formula & symmetry & case & theory & remark & result \\
\hline
C49 Si$_{2}$Zr & - & - & DFT-PBEsol & not checked against measurements & Sharvin conductance per unit area through the (111) plane 0.335 ×10¹⁵ S/m²; ballistic conductance per area, mean over all planes 0.305 ×10¹⁵ S/m² \\
CuSr & P6$_{3}$/mmc & after r2SCAN structural relaxation & LAK & without dispersion, so weakly bound layers or chains may lie too far apart & Sharvin conductance per unit area through the (0001) plane 0.331 ×10¹⁵ S/m²; Sharvin conductance per unit area through the (10$\bar{1}$0) plane 0.366 ×10¹⁵ S/m²; Sharvin conductance per unit area through the (11$\bar{2}$0) plane 0.364 ×10¹⁵ S/m²; Sharvin conductance per unit area through the (10$\bar{1}$1) plane 0.373 ×10¹⁵ S/m² \\
PdScSi & Pnma & structure optimized with r2SCAN, axes chosen so that c > a > b & DFT (r2SCAN) & - & Sharvin conductance per unit area through the (001) plane 0.280 ×10¹⁵ S/m²; Sharvin conductance per unit area through the (100) plane 0.306 ×10¹⁵ S/m²; Sharvin conductance per unit area through the (010) plane 0.613 ×10¹⁵ S/m²; Sharvin conductance per unit area through the (110) plane 0.537 ×10¹⁵ S/m²; Sharvin conductance per unit area through the (101) plane 0.313 ×10¹⁵ S/m²; Sharvin conductance per unit area through the (011) plane 0.556 ×10¹⁵ S/m² \\
In$_{3}$Pd$_{5}$ & Pbam & r²SCAN geometry, c < a < b setting & DFT-PBEsol & - & Sharvin conductance per unit area through the (111) plane 0.476 ×10¹⁵ S/m² \\